{"formula": "zinc-blende ZnS", "sg": "F-43m", "case": "N substituting for S, 25% N", "xc": "PW91", "remark": "doubtful", "total spin magnetic moment of the cell [μB]": 0.248, "max. atomic spin moment ms [μB]": 0.042}
{"formula": "trigonal Ti2C", "sg": "R-3m", "case": "(11-20)-oriented surface, 6.2 Å thick film", "xc": "DFT-PBE", "γ_surf [J m⁻²]": 2.90}